Simulation summary

We ran r2SCAN on a neutral missing N atom in rubidium vanadium nitride RbVN2 (space group No. 227) (32-atom cell) (remark: doubtful: the moment doesn't fit the electron count, so bands are partly filled on this k-mesh) and found that its calculated largest gap near EF is 0.695 eV and its calculated gap between the highest occupied and lowest unoccupied levels is 0.000 eV.

When MgLaNi2P2 (space group P-3m1) is calculated with r2SCAN+rVV10, the volume per atom is 16 Å3/atom.